{"compound": "Zr2MnIr2NiAl2", "space_group": "#42", "method": "GAM", "volume [Å³ per atom]": 15.1}
{"compound": "CsCl-type RhIn", "space_group": "#221", "system": "(110) plane strained biaxially by -0.5%", "method": "HSE06 hybrid DFT", "density of states within about 0.2 eV of the Fermi level [states/eV per atom]": 0.334, "mean Fermi velocity [10⁵ m/s]": 7.606}
{"compound": "Cd7BeS6Se2", "space_group": "#156", "system": "(11-20) plane strained biaxially by +1%", "method": "MACE-MPA-0 (machine-learned potential)", "energy relative to the unstrained cell [meV/atom]": 1.229, "mean in-plane stress, positive in tension [GPa]": 0.778}
{"compound": "Rb2ZnGeSe4", "space_group": "P4/nbm", "method": "HSE03", "calculated band gap [eV]": 2.18}
{"compound": "Pt3CuAl2", "space_group": "#156", "system": "lattice fixed to that of Ni3CuAl2", "method": "GGA-PBEsol", "bulk modulus [GPa]": 465}
{"compound": "W2Co3PtNi2", "space_group": "#25", "system": "lattice fixed to that of Fe2Co3PtNi2", "method": "HSE12s", "calculated band gap [eV]": 0.00}
{"compound": "IrB2", "space_group": "Pmmn", "method": "r2SCAN meta-GGA", "volume [Å³ per atom]": 9.6}
{"compound": "CsLaCdSe3", "space_group": "#63", "method": "PET-MAD-S 1.6+D3(BJ) (machine-learned potential)", "bulk modulus [GPa]": 23}